Simulation summary

[r2SCAN meta-GGA] amorphous InGaZnO4 cooled from the melt at 270 K/ps, O atom (bonded to 2 In, 1 Ga and 1 Zn; 2.78 Å from the defect) at interstitial H (charge -1; as H on metal; nearest metals Zn at 1.7 Å, In at 2.0 Å, Zn at 2.1 Å, Ga at 2.7 Å and Ga at 3.4 Å) (remark: not checked against measurements; a learned potential made the glass; usually not the lowest form at this charge; without the cell's charged background, about 0.2 eV higher per unit of positive charge; with the core hole its sign may differ): O 1s binding energy shift in the initial-state approximation, relative to the O mean in the pristine film = 0.57 eV, O 1s binding energy shift without final-state effects, relative to the same atom in the absence of the defect = -0.05 eV